PBE run on tetragonal germanium oxide (001) surface, film 4.4 angstroms in thickness finished: VBM depth below vacuum = 6.91 eV